Calculations on K2PrI5 (space group Pnma) with r²SCAN+rVV10 yield a cell volume per atom of 39.4 A^3/atom. With r²SCAN, we obtain for Sr2RhTiO6 (space group C2/m) a cell volume per atom of 11.9 A^3/atom. With r²SCAN, we obtain for BaPt2Al2 (space group I4/mmm) a cell volume per atom of 21.7 A^3/atom. Calculations on Rb2KRuF6 (space group C2/m) with r²SCAN yield a cell volume per atom of 17.8 A^3/atom. With r²SCAN, we obtain for ScZn2Al (space group Ama2) a cell volume per atom of 16.4 A^3/atom. Calculations on CsScS2 (space group R-3m) with r²SCAN+rVV10 yield a cell volume per atom of 25.5 A^3/atom. With r²SCAN, we obtain for LaZnGe2 (space group P21/m) a cell volume per atom of 21.5 A^3/atom. Calculations on VFeZn (space group I4mm) with r²SCAN yield a cell volume per atom of 13.2 A^3/atom. Calculations on GeRuS (space group Pmn21) with r²SCAN yield a cell volume per atom of 15.9 A^3/atom. With r²SCAN+U+rVV10, we obtain for HgFe2Br8 (space group C2/m) a cell volume per atom of 31.3 A^3/atom. Calculations on Rb7Cu3O8 (space group P1) with r²SCAN yield a cell volume per atom of 19.5 A^3/atom. With r²SCAN+U, we obtain for Sr2YCu2NiO7 (space group Ima2) a cell volume per atom of 12.8 A^3/atom. With r²SCAN, we obtain for Sc3Ni4Ge4 (space group Immm) a cell volume per atom of 14.9 A^3/atom. Calculations on LaRh4Se8 (space group R-3m) with r²SCAN yield a cell volume per atom of 23.6 A^3/atom. With r²SCAN, we obtain for U2W3Si4 (space group P21/c) a cell volume per atom of 16.8 A^3/atom. Calculations on Zr2InN (space group R-3m) with r²SCAN yield a cell volume per atom of 17.5 A^3/atom.